Simulation summary

crystal  symmetry  case  theory  remark  result  expt.
La₂AuAgSb₄  P4̄m2, no. 115  -  PET-OMat-S (machine-learned potential)  -  elastic constant C44 35.17 GPa  -
zinc-blende ZnS  F-43m  +1.5% uniaxial strain along [111]  Stillinger-Weber (force field)  -  energy relative to the unstrained cell 0.868 meV/atom; uniaxial stress, positive in tension 0.778 GPa  -
ordered Mn₃P₀.₅As₁.₅  Cmc2₁, no. 36  -  GGA-PBE  -  lattice constant a 3.355 Å; lattice constant b 12.94 Å; lattice constant c 12.73 Å  -
BiFeO₃ (BFO)  R3c, no. 161  +1% biaxial strain in the (0001) plane, other dimensions held  PET-OMat-S (machine-learned potential)  not the ground state  energy relative to the unstrained cell 2.502 meV/atom; mean in-plane stress, positive in tension 3.049 GPa  -
GeNBr  -  sheet  GGA-PBE  -  calculated smallest direct gap 1.496 eV  -
B20 manganese monosilicide  -  -  r²SCAN  -  net magnetic moment 0.98 μB/atom  saturation moment per atom = 0.2 μB (below Curie temperature)
Ag₂CoSn  Fm3̄m, no. 225  -  LDA  -  largest spin moment on one atom 0.960 μB  -
CuZnS2  C2/m  -  PBE+D3  -  density of states within about 0.2 eV of the Fermi level 0.332 states/eV per atom; mean Fermi velocity 5.704 10⁵ m/s  -
MgIr2O4  Fd-3m  +1% biaxial strain in the (001) plane  GGA-PBEsol  -  energy relative to the unstrained cell 1.134 meV/atom; mean in-plane stress, positive in tension 1.667 GPa  -
ZnO (zinc(II) oxide)  F4̄3m, no. 216  -  HSE06@PBE  -  calculated band gap 2.44 eV  band gap = 3.27 eV (zinc blende)
TaWC₂  P4/mmm, no. 123  -  PET-OMat-S (machine-learned potential)  -  shear modulus (Hill average) 166.4 GPa; Young's modulus (Hill average) 429.1 GPa; elastic constant C11 547.1 GPa; elastic constant C12 287.1 GPa; elastic constant C13 175.6 GPa; elastic constant C33 687.0 GPa  -
LaAu₃InAl  P2/m, no. 10  -  RPBE  -  volume 22.3 Å³/atom  -